{"compound": "isokite (CaMgPO4F)", "system": "neutral vacant Mg site (Va_Mg), 48-atom host supercell", "method": "DFT (PBEsol)", "net magnetic moment of the simulation cell (spin only) [μB]": 2, "highest spin magnetic moment among all atomic sites [μB]": 0.191}
{"compound": "(101) tetragonal intermetallic LaAu2Ag2 surface", "space_group": "I4/mmm", "system": "11.5 Å thick film", "method": "N12", "average DOS within approximately ±0.2 eV of the Fermi level [states/eV per atom]": 0.509}